At the r2SCAN+rVV10 level, the reaction Si-N + H2S → Si-SH + H-N of one molecule with one Si-N bond in glassy Si₃N₄ (one bond chosen for a low-lying TS, d(Si–N) = 1.78 Å, ∠Si–N–Si = 116° and 125° from this bond, 4 N on the attacked Si, 3 Si on the leaving N) (remark: this method missed its lab check on reaction energies; a learned potential made the glass; other bonds change too; the molecule splits at another bond first; the attacked bond doesn't fully break) shows a free energy of reaction (each gas at 1 bar, 25 °C) of 3.19 eV, a free energy of reaction (each gas at 1 bar, 400 °C) of 3.89 eV and a free energy of reaction (each gas at 1 bar, 900 °C) of 4.78 eV.
At the r2SCAN+rVV10 level, the reaction Si-O + CH3OH → Si-OCH3 + H-O of one molecule with one Si-O bond in carbon-doped oxide (SiCOH) with two CH3 for every three Si (amorphous Si₂₇C₁₈O₄₅H₅₄ model) (one 1.63 Å bond screened for low saddle-point and product energies, nearest neighbours 4 O for the attacked Si and 2 Si for the leaving O, whose bond angle is 126°) (remark: this method missed its lab check on reaction energies; the glass is a bond-switching model) shows a free energy of reaction (each gas at 1 bar, 25 °C) of 0.00 eV, a free energy of reaction (each gas at 1 bar, 400 °C) of 0.64 eV and a free energy of reaction (each gas at 1 bar, 900 °C) of 1.44 eV.
According to r2SCAN+rVV10, the reaction Si-C + HF → Si-F + H-C of one molecule with one Si-C bond in a-SiC:H (42 at.% H, Si₄₀C₄₄H₆₀) (one representative site: d(Si–C) = 1.92 Å, attacked Si neighbors 4 C, leaving C neighbors 2 H + 2 Si, ∠Si–C–X = 103°, 109°, 120° from this bond) (remark: this method missed its lab check on reaction energies; the glass is a bond-switching model) has a free energy of reaction (each gas at 1 bar, 25 °C) of 0.42 eV, a free energy of reaction (each gas at 1 bar, 400 °C) of 1.00 eV and a free energy of reaction (each gas at 1 bar, 900 °C) of 1.77 eV.
At the r2SCAN+rVV10 level, the reaction B-O + H2 → B-H + H-O of one molecule with one B-O bond in Si₂₈B₆P₄O₇₅ glass (a borophosphosilicate with Si, B and P in the atomic proportions 14:3:2) (attack on B in one BO3 unit, breaking a representative 1.37 Å bond to the O that bridges 1 B and 1 Si at 138°) (remark: this method missed its lab check on reaction energies; the glass is a bond-switching model) shows a free energy of reaction (each gas at 1 bar, 25 °C) of 1.46 eV, a free energy of reaction (each gas at 1 bar, 400 °C) of 1.91 eV and a free energy of reaction (each gas at 1 bar, 900 °C) of 2.52 eV.
At the r2SCAN+rVV10 level, the reaction Zr-O + HF → Zr-F + H-O of one molecule with one Zr-O bond in glassy Zr₂Al₂O₇ (one representative site: d(Zr–O) = 2.38 Å, attacked Zr neighbors 7 O, leaving O neighbors 1 Al + 3 Zr, ∠Zr–O–X = 87°, 90°, 129° from this bond) (remark: this method missed its lab check on reaction energies; a learned potential made the glass; other bonds change too; the search is unsure in glasses with a metal; the molecule splits at another bond first) shows a free energy of reaction (each gas at 1 bar, 25 °C) of 0.51 eV, a free energy of reaction (each gas at 1 bar, 400 °C) of 1.12 eV and a free energy of reaction (each gas at 1 bar, 900 °C) of 1.92 eV.
According to r2SCAN+rVV10, the reaction Si-Si + H2O → Si-OH + H-Si of one molecule with one Si-Si bond in silicon-rich amorphous SiN:H containing 13 at.% hydrogen (modeled as Si₅₂N₅₆H₁₆) (scission of a representative 2.58 Å Si–Si bond, attacked end attached to 3 N and 1 Si, leaving end to 3 N and 1 Si at 100°, 117° and 123° relative to the scissile bond) (remark: this method missed its lab check on reaction energies; the glass is a bond-switching model; other bonds change too) has a free energy of reaction (each gas at 1 bar, 25 °C) of 0.74 eV, a free energy of reaction (each gas at 1 bar, 400 °C) of 1.40 eV and a free energy of reaction (each gas at 1 bar, 900 °C) of 2.24 eV.
At the r2SCAN+rVV10 level, the reaction Si-O + H2 → Si-H + H-O of one molecule with one Si-O bond in glassy Si₂N₂O (attack at the Si of one SiO3N1 unit, 1.63 Å bond picked for low saddle-point energy, leaving O shared by 2 Si with a bridging angle of 120°) (remark: this method missed its lab check on reaction energies; a learned potential made the glass; the attacked bond doesn't fully break) shows a free energy of reaction (each gas at 1 bar, 25 °C) of 0.97 eV, a free energy of reaction (each gas at 1 bar, 400 °C) of 1.46 eV and a free energy of reaction (each gas at 1 bar, 900 °C) of 2.14 eV.
At the r2SCAN+rVV10 level, the reaction Si-H + H2O → Si-OH + H2 of one molecule with one Si-H bond in a-Si:H (10% H, H₁₂Si₁₀₈ cell) (at one 1.5 Å bond picked for a low transition state, with the attacked Si bonded to H at 1.50, Si at 2.32, Si at 2.37 and Si at 2.38 Å, and the leaving H to 1 Si) (remark: this method missed its lab check on reaction energies; a learned potential made the glass; some cells of the glass have a lower form) shows a free energy of reaction (each gas at 1 bar, with the by-product removed to the gas, 25 °C) of -0.69 eV, a free energy of reaction (each gas at 1 bar, with the by-product removed to the gas, 400 °C) of -0.61 eV and a free energy of reaction (each gas at 1 bar, with the by-product removed to the gas, 900 °C) of -0.54 eV.
According to r2SCAN+rVV10, the reaction Si-O + H2 → Si-H + H-O of one molecule with one Si-O bond in SiCO glass without hydrogen (carbon content 9 at.%, represented by Si₄₂C₁₀O₆₄) (one typical bond, r = 1.61 Å, θ(Si–O–Si) = 121°, nearest neighbors of attacked Si: 4 O, of leaving O: 2 Si) (remark: this method missed its lab check on reaction energies; the glass is a bond-switching model; the attacked bond doesn't fully break) has a free energy of reaction (each gas at 1 bar, 25 °C) of 2.20 eV, a free energy of reaction (each gas at 1 bar, 400 °C) of 2.68 eV and a free energy of reaction (each gas at 1 bar, 900 °C) of 3.33 eV.
At the r2SCAN+rVV10 level, the reaction Si-N + HCl → Si-Cl + H-N of one molecule with one Si-N bond in hydrogenated amorphous silicon carbonitride (a-SiCN:H, 39 at.% H, Si₃₆N₂₂C₂₈H₅₄ cell) (one representative scissile bond of 1.77 Å making angles of 113° and 119° at N, first shells: 1 N and 3 C around the attacked Si, 3 Si around the leaving N) (remark: this method missed its lab check on reaction energies; the glass is a bond-switching model) shows a free energy of reaction (each gas at 1 bar, 25 °C) of 1.28 eV, a free energy of reaction (each gas at 1 bar, 400 °C) of 1.84 eV and a free energy of reaction (each gas at 1 bar, 900 °C) of 2.57 eV.
According to r2SCAN+rVV10, the reaction Si-O + NH3 → Si-NH2 + H-O of one molecule with one Si-O bond in ordinary-density a-SiO₂ constructed with a bond-switching algorithm (one typical bond, r = 1.62 Å, θ(Si–O–Si) = 157°, nearest neighbors of attacked Si: 4 O, of leaving O: 2 Si) (remark: this method missed its lab check on reaction energies; the glass is a bond-switching model) has a free energy of reaction (each gas at 1 bar, 25 °C) of 1.79 eV, a free energy of reaction (each gas at 1 bar, 400 °C) of 2.38 eV and a free energy of reaction (each gas at 1 bar, 900 °C) of 3.11 eV.
According to r2SCAN+rVV10, the reaction Si-N + HF → Si-F + H-N of one molecule with one Si-N bond in amorphous SiOCN with 11 at.% H (Si₄₀O₄₀N₁₈C₁₀H₁₄ model) (at one Si–N bond (1.73 Å) chosen for its low-lying transition state, where the attacked Si has 3 O and 1 N neighbors and the leaving N has 1 H and 2 Si, at 116° and 116° to the bond) (remark: this method missed its lab check on reaction energies; the glass is a bond-switching model) has a free energy of reaction (each gas at 1 bar, 25 °C) of -0.07 eV, a free energy of reaction (each gas at 1 bar, 400 °C) of 0.49 eV and a free energy of reaction (each gas at 1 bar, 900 °C) of 1.21 eV.